Calculated properties

| Crystal | Space group | Functional | Result |
|---|---|---|---|
| Mg2 Pd8 Te1 | Immm | r²SCAN | reflectivity at 450 nm 52 %; reflectivity at 550 nm 56 %; reflectivity at 633 nm 58 %; reflectivity at 650 nm 59 % |
| C24H24Cu2N6O12 | P-1 | r²SCAN+rVV10 | average partial charge on nitrogen by Bader partitioning -0.58 e; average partial charge on hydrogen by Bader partitioning 0.20 e; average partial charge on copper by Bader partitioning 1.22 e; average partial charge on carbon by Bader partitioning 0.31 e; average partial charge on oxygen by Bader partitioning -0.92 e |